{"formula": "ScB2C2", "sg": "P4/mbm", "case": "spin-orbit: if heavy", "xc": "isotropic Eliashberg theory in r²SCAN", "superconducting critical temperature Tc (isotropic Migdal–Eliashberg, r2SCAN, with any spin–orbit coupling correction) [K]": 1.2}
{"formula": "tetragonal Sc5O4N", "sg": "#87", "case": "spin-orbit: if heavy", "xc": "isotropic Eliashberg theory in r²SCAN", "superconducting critical temperature Tc (isotropic Migdal–Eliashberg, r2SCAN, with any spin–orbit coupling correction) [K]": 6.3}
{"formula": "Heusler ScPd2Al", "sg": "Fm-3m", "case": "spin-orbit: if heavy", "xc": "isotropic Eliashberg theory in r²SCAN", "superconducting critical temperature Tc (isotropic Migdal–Eliashberg, r2SCAN, with any spin–orbit coupling correction) [K]": 0.8}
{"formula": "rhombohedral ScNb2MoC3H", "sg": "#160", "case": "spin-orbit: if heavy", "xc": "isotropic Eliashberg theory in r²SCAN", "superconducting critical temperature Tc (isotropic Migdal–Eliashberg, r2SCAN, with any spin–orbit coupling correction) [K]": 16.6}
{"formula": "Ni3N", "sg": "P6322", "xc": "isotropic Eliashberg theory in r²SCAN", "superconducting critical temperature Tc (isotropic Migdal–Eliashberg, r2SCAN, with any spin–orbit coupling correction) [K]": 0.0}
{"formula": "orthorhombic ordered Na0.5Li0.5C6", "sg": "#47", "case": "spin-orbit: if heavy", "xc": "isotropic Eliashberg theory in r²SCAN", "superconducting critical temperature Tc (isotropic Migdal–Eliashberg, r2SCAN, with any spin–orbit coupling correction) [K]": 1.7}
{"formula": "cubic TiVTc2", "sg": "#225", "case": "spin-orbit: if heavy", "xc": "isotropic Eliashberg theory in r²SCAN", "superconducting critical temperature Tc (isotropic Migdal–Eliashberg, r2SCAN, with any spin–orbit coupling correction) [K]": 0.5}
{"formula": "tetragonal TiVTc4", "sg": "#123", "case": "spin-orbit: if heavy", "xc": "isotropic Eliashberg theory in r²SCAN", "superconducting critical temperature Tc (isotropic Migdal–Eliashberg, r2SCAN, with any spin–orbit coupling correction) [K]": 1.9}